- ZrCaSiGeO7 in #1, (001)-plane biaxial strain: -0.8%: DFT (r2SCAN) mean atomic volume 12.9 Å³ per atom
- In4GaSb5 in I-4: hybrid DFT (HSE06) theoretical Eg^dir 0.344 eV; vs expt.: Ga0.2In0.8Sb (alloy, F-43m): band gap = 0.23 eV (polycrystal, 300 K, electrical and optical)
- CoRuCe in #74: PET-OMat-S (machine-learned potential) mean atomic volume 16.4 Å³ per atom
- Ge9Sn in I-4, +1.6% biaxial strain in the (001) plane: PET-MAD-S 1.6 (machine-learned potential) mean atomic volume 24.5 Å³ per atom
- BAl6P2As5 in Imm2, -0.5% biaxial strain in the (001) plane: DFT (r2SCAN) a 3.842 angstrom, unit cell dimension b 3.851 angstrom, c-axis length 39.16 angstrom, mass per unit volume 3.492 g/cm^3, mean NN distance 2.362 angstrom, d_min(Al–first shell) 2.362 angstrom
- PtMgF6 in #163: DFT (r2SCAN) (remark: doubtful) hole effective mass mh* harmonically averaged over directions 4.640 m_e
- Hf3MoSe6 in R-3: DFT (PBEsol) formation enthalpy -1.09 eV atom⁻¹
- In3BN2P2 in #156, (0001)-plane biaxial strain: -1.2%: PET-OMAD-S (machine-learned potential) mean atomic volume 16.5 Å³ per atom